With vdW-DF-cx, we obtain for the Au_Pt defect in Ir3Pt (Cmmm) (substituted fraction x = 1/8) a density of states within about 0.4 eV of the Fermi energy of 1.235 states/eV per atom.
With LDA, we obtain for the (11-20) facet of ScYAlN3 (P3m1) (slab thickness = 7.9 Å) an ionization potential (IP) of 3.4 eV.
Calculations on HfNbZr2O8 (Fmm2) with PBEsol (remark: doubtful: the average over energy may be far from the value at the Fermi level itself, and can even change the other way) yield a density of states within about 0.4 eV of the Fermi energy of 0.336 states/eV per atom.
With PET-MAD-S 1.6 (machine-learned potential), we obtain for the neutral V_W defect (6-fold site) in HfWN2 (P3) (36-atom supercell, referenced to the pure elements) an E_f of 1.6 eV.